| Compound | Symmetry | Case | Theory | Remark | Result |
|---|---|---|---|---|---|
| ordered AgGaTe0.5S1.5 | C2, no. 5 | Ga(Ag) center | r2SCAN with HSE06 band edges | further charges may be stable | trap level E_t − E_v (2+/0) 1.04 eV; trap depth E_c − E_t (2+/0) 0.88 eV |
| corundum (aluminum(III) oxide) | - | nearest-neighbor Cl(O)–Ca(Al) pair | PBE0 | - | association energy (positive means attraction) for Ca(Al) (q = +1) + Cl(O) (q = +1) → (Ca(Al)–Cl(O)) (q = +2) 0.54 eV; association energy (positive means attraction) for Ca(Al) (q = 0) + Cl(O) (q = +1) → (Ca(Al)–Cl(O)) (q = +1) 0.87 eV; association energy (positive means attraction) for Ca(Al) (q = -1) + Cl(O) (q = +1) → (Ca(Al)–Cl(O)) (q = 0) 1.02 eV |